{"formula": "yttrium zinc tantalum nitride (Y2Zn2TaN5)", "sg": "Pm, #6", "xc": "DFT-r2SCAN", "calculated band gap E_g [eV]": 0.68}
{"formula": "tantalum nitride (Ta3N2)", "sg": "Cm, #8", "xc": "DFT-r2SCAN", "enthalpy of formation [eV per atom]": -1.11}
{"formula": "intermetallic NiGa", "sg": "P213, #198", "xc": "DFT-r2SCAN", "magnetic moment per atom [μB per atom]": 0.00}
{"formula": "intermetallic CrMn2Pd", "sg": "Pmma, #51", "xc": "DFT-r2SCAN", "density [g/cc]": 7.68, "energy relative to the most stable decomposition products [meV atom⁻¹]": 29, "crystal binding energy relative to isolated atoms [eV per atom]": 3.75, "DOS(E_F) [per eV per atom]": 0.34}